bare Al(111) slab, B atom (in B2H5; bonded to 4 H and B) of the adsorbed product of the step B2H6 → H* + B2H5* (B2H6 dissociates at its B-H bond), coverage 0.91 per nm² / PBEsol ΔSCF on r2SCAN+rVV10 geometries (remark: its lab check passed, but had no case like this; the product may have lower forms) / binding energy of the B 1s photoemission line (zero at the Fermi level, calibrated using one measured line): 189.61 eV